Calculations on Ni₃Cd₃Sb₄O₁₆ [P2₁/c, No. 14] with r²SCAN+U yield a mean atomic volume of 12.1 Å3/atom.
Calculations on Y4IrTe [Pnma] with G0W0 from r²SCAN yield an excited-electron lifetime at 2 eV from one-shot GW of 3.79 fs, a λ_IMFP of electrons at an energy of 2 eV (G0W0) of 0.7 nm, a λ_IMFP of electrons at an energy of 5 eV (G0W0) of 0.2 nm, a τ_h at 2 eV (G₀W₀) of 4.9 fs and a hot-hole inelastic mean free path λ_h at 2 eV from one-shot GW of 1.3 nm.
With r²SCAN+U, we obtain for Y2CuGe4O12 [P-1] a G-modulus of 44 GPa and a modulus of elasticity of 115 GPa.
Calculations on kesterite-type SnMgCu₂Se₄ with r²SCAN+rVV10 yield a bulk modulus B of 62 GPa.